Computed values

| formula | space group | case | functional | remark | result |
|---|---|---|---|---|---|
| WMoSSe3 | P3m1, trigonal | neutral antisite Se on the W sublattice (SeW), 24-atom simulation cell, with respect to the elemental phases | DFT (LDA) | doubtful: it includes the strain energy of another functional's geometry | E_form 4.94 eV |
| Al3BN4 | - | freestanding sheet | DFT (r2SCAN) | - | formation energy per atom -0.97 eV per atom |
| In2AlP2As | Cm, monoclinic | (010) surface plane, 6.2-Å-thick slab | SCAN | - | electron affinity (EA) 4.64 eV |
| Zn2Al3 | Immm | (001) surface, 7.1 Å film | optB88-vdW | - | electronic density of states near the Fermi level (within about 0.2 eV) 0.486 states/eV per atom |
| B1 ScN | - | (001) surface plane, 4.5-Å-thick slab | DFT (r2SCAN) | - | ionisation energy 3.51 eV |
| ordered Ga0.5Al0.5Bi | P3m1, trigonal | Ga-site Si (SiGa), +2% equibiaxial strain parallel to (0001), Si doping level 11.1% | DFT (PBEsol) | - | unit-cell parameter a 4.560 Å; lattice parameter c 7.276 Å; ⟨d⟩ from the doped site to its 4 NNs 2.745 Å; relative variation of the volume per atom -0.190 % |
| TiRuO4 | Cmmm, orthorhombic | - | DFT (PBEsol) | - | electronic density of states near the Fermi level (within about 0.2 eV) 0.692 states/eV per atom |
| SnGeBr2I2 | P2/m, monoclinic | - | rVV10 | - | unit-cell parameter a 6.674 Å; b-axis lattice constant 4.289 Å; lattice parameter c 7.470 Å |
| rock-salt LaSe | Fm-3m | N substituting for Se, 1 in 16 | DFT (LDA) | - | substitution energy 1.50 eV |
| Janus SnSSe | - | freestanding sheet, 4L | DFT (LDA) | doubtful | ionisation energy 6.52 eV |
| Sn3GeTeSe3 | Cm, monoclinic | - | DFT (PBEsol) | - | formation energy per atom -0.33 eV per atom |
| YSc2In2N5 | C2/m, monoclinic | (100) surface plane, 9.4-Å-thick slab | HSEsol | - | vacuum work function 5.17 eV |
| L12 Cu3Au | Pm-3m, cubic | neutral vacancy on the Au sublattice (VAu), 32-atom host supercell | PBE+D3 | - | electronic density of states near the Fermi level (within about 0.4 eV) 0.269 states/eV per atom |
| MgZn5S2Se3Te | Pm, monoclinic | - | DFT (r2SCAN) | - | formation energy per atom -0.90 eV per atom |
| CsCl-type CoFe | - | (110) surface plane, 4.0-Å-thick slab | DFT (r2SCAN) | - | vacuum work function 4.73 eV |
| CoNi2S4 | I41/amd, tetragonal | Co-site Ag (AgCo), 1/4 substitution | DFT (PBE) | - | substitution energy 1.24 eV |